DFT results

[r²SCAN+rVV10] Hg1 Te3 Zn2 [Cc]: shear modulus = 21 GPa, elastic modulus (E) = 54 GPa
[r2SCAN] Ca5 Nb4 O19 Rb1 Ta2 [Pmc2_1]: calculated bandgap energy = 0.00 eV
[r2SCAN] B1 C26 Sm1 Ta26 [P-3m1]: volume = 11.3 A^3/atom
[r²SCAN+U] Au1 Cl36 Pu6 Rb5 [R3]: calculated density = 3.45 g/cm^3, energy relative to the most stable decomposition products = 101 meV per atom
[r²SCAN+rVV10] Ag(BF4)F2 [P-1]: net magnetization = 0.00 μ_B/atom
[r2SCAN] Se3 Ta2 Te1 [P6_3/mmc]: calculated density = 8.09 g/cm^3, energy relative to the most stable decomposition products = 7 meV per atom, cohesive energy = 5.08 eV per atom, total density of states (TDOS) at EF = 0.21 per eV per atom
[r2SCAN] K2 Sc6 Se9 [P-31m]: volume = 25.4 A^3/atom
[r2SCAN] Al1 Ir1 O8 Ta2 [P-42_1m], (110) facet: VBM depth below vacuum = 6.14 eV